First-principles data

According to PBE0-D3(BJ), gaseous IrCp(CO)(NH3) has a shortest Ir-C bond length (center to ligand) of 1.806 Å, a d_max(Ir-C), center to ligand of 2.306 Å, a r(Ir-N) between the central atom and the ligand of 2.123 Å, an IAO atomic charge at the Ir centre of 0.51 e and a central-atom Ir charge from Bader charge analysis of 0.45 e.

At the LAK on r²SCAN geometries level, an In atom (bonded to 6 O at 2.16 to 2.37 Å) in amorphous In-Zn oxide (In:Zn = 2:1) (defect-free, quenched sample 1) (remark: such values missed their lab check, which had only other elements; a learned potential made the glass) shows a QCC C_Q for In-115 of 192 MHz.